Q: What does harmonic transition-state theory on RPBE//rev-vdW-DF2 give for the elementary step Rh(CH2CHCHCH2)* + * → Rh* + CH2CHCHCH2* on Rh(100)?
A: The log10 k_f(200 °C) in s⁻¹ is 7.7, the log10 k_f(300 °C) in s⁻¹ is 8.6, the log10 k_f(400 °C) in s⁻¹ is 9.2 and the log10 of the site-normalized backward rate constant in s⁻¹ at unit coverages, 300 °C is 8.3.

Q: What does rev-vdW-DF2 give for a lone Ir adatom on the dehydroxylated, siloxane-reconstructed α-quartz SiO2(0001) surface (remark: the same calculation in r2SCAN+rVV10 missed its lab check on barriers)?
A: The lowest-barrier direction's hop activation energy is 1.114 eV.

Q: What does r2SCAN on HSE06 geometries give for P on Si's site next to Ti on Si's site in 4H-SiC (space group P63mc) (4H polytype, charge 0, spin 1/2, on the quasi-cubic site of Si and the quasi-cubic site of Si, about C1 symmetry, nucleus: Ti with 4 C at 2.02 to 2.11 Å, part of the defect and with the most spin) (remark: transition-metal guests' couplings missed their lab check; the orbital term is left out, and may be large; in a test radical the isotropic part was over 25% off the all-electron value)?
A: The A_dip(⁴⁷Ti) (A∥ = A_iso + 2A_dip) is 9.89 MHz.

Task: estimate the r2SCAN result for migration of the C interstitial in TaSi2 (space group P6222, #180) (at the highest saddle for diffusion in three dimensions, C next to 2 Si and 2 Ta).
Answer: nearest C–Si separation 1.82 Å, nearest C–Ta separation 2.00 Å, C offset from the nearest ideal Si position 1.52 Å and carbon hopping distance 1.53 Å

Q: What does RPBE//rev-vdW-DF2 give for Si2Cl6 adsorbed at Co/Si-terminated CoSi(100) with 0.6 nm⁻² of pre-adsorbed iPr-dad (1.56 nm² cell, iPr-dad: 1,4-diisopropyl-1,4-diazabutadiene) (remark: the same calculation in rev-vdW-DF2 missed its lab check on clean surfaces; an adsorbed state may be short-lived; the clean surface's cell may differ in width)?
A: The change in adsorbate binding energy from the clean surface (positive = weakened, negative = strengthened) is 0.27 eV.

Q: What does harmonic transition-state theory on optB88-vdW//rev-vdW-DF2 give for on Ir(100), the step Ir(cyclo-C(CH2CH2)CHCHCHCH)(a) → Ir(a) + cyclo-C(CH2CH2)CHCHCHCH(a) (remark: the same calculation in rev-vdW-DF2 missed its lab check on barriers; the surface itself rearranges; the barrier may be far too high, as the path may not begin at the reactant's lowest pose; only an estimate, as no saddle converged)?
A: The log10 of the site-normalized backward rate constant in s⁻¹ at unit coverages, 300 °C is 6.8.

Task: estimate the r2SCAN result for a F atom occupying an O lattice site next to a La atom occupying a Zr lattice site in ordered Hf0.5Zr0.5O2 (space group Pc, #7) (polar orthorhombic phase, Hf and Zr in alternate (001) planes, charge 0, on the O site with 2 Zr at 2.04 to 2.16 Å and 1 Hf at 2.13 Å, atom: Hf with 6 O at 2.04 to 2.29 Å and 1 F at 2.11 Å, 2.1 Å from the defect).
Answer: ground-state partial charge on hafnium from Bader analysis 2.65 e and defect-induced change in the Bader charge on hafnium -0.01 e

Q: What does TASK on r2SCAN geometries give for crystalline BP (F-43m) containing 3.12 Te_P impurities per hundred P sites (1.3×10²¹ cm⁻³) (periodic array of neutral dopants, at the undoped r2SCAN lattice, no spin-orbit coupling) (remark: not checked against measurements)?
A: The Fermi energy measured from the bottom of the conduction band is 0.316 eV.